DFT results

r2SCAN run on trigonal V₂H (space group P3₂21) finished: total magnetic moment per atom = 0.00 μ_B/atom
r2SCAN run on TbNbO4 (space group Cmcm) (remark: 4f moments left out) finished: total magnetic moment per atom = 0.00 μ_B/atom
PBE run on orthorhombic HoAu₃ (space group Pmma) (remark: 4f moments left out) finished: total magnetic moment per atom = 0.00 μ_B/atom
r²SCAN+rVV10 run on hexagonal FeVO₃ (space group P6₃/mmc) finished: total magnetic moment per atom = 0.66 μ_B/atom; vs experimental value: FeVO3 (phase not stated): saturation moment per atom 0.03 μB (4.2 K, at 11 kG, weak net moment, vibrating coil magnetometer)
PBE run on cubic Fe₂WGe (space group Fm-3m) finished: total magnetic moment per atom = 0.47 μ_B/atom
r²SCAN+rVV10 run on monoclinic Ca(HSO₄)₂·H₂O (space group C2/c) finished: total magnetic moment per atom = 0.00 μ_B/atom
r²SCAN+U+rVV10 run on monoclinic LiGe₂VO₆ (space group C2/c) finished: total magnetic moment per atom = 0.00 μ_B/atom
r2SCAN run on Li2SrAs2 (space group I4/mmm) finished: total magnetic moment per atom = 0.00 μ_B/atom
PBE run on cubic La₄Mn₃I (space group Im-3m) finished: total magnetic moment per atom = 1.14 μ_B/atom
r²SCAN+rVV10 run on trigonal La₂Mg₃Bi₄ (space group P-3m1) finished: total magnetic moment per atom = 0.00 μ_B/atom
r2SCAN run on monoclinic Li₃IrO₄ (space group C2/m) finished: total magnetic moment per atom = 0.00 μ_B/atom
PBE run on orthorhombic Ta₄Co₂Cu₃Al₃ (space group Amm2) finished: total magnetic moment per atom = 0.00 μ_B/atom
r²SCAN+rVV10 run on Rb2MgSb4O12 (space group C2/m) finished: total magnetic moment per atom = 0.00 μ_B/atom
PBE run on tetragonal Cs₅GdS₄ (space group P-42m) finished: total magnetic moment per atom = 0.70 μ_B/atom
r²SCAN+U run on trigonal BaFe₂O₄ (space group P31m) finished: total magnetic moment per atom = 0.00 μ_B/atom
PBE run on LiHgOCl (space group Pmma) finished: total magnetic moment per atom = 0.00 μ_B/atom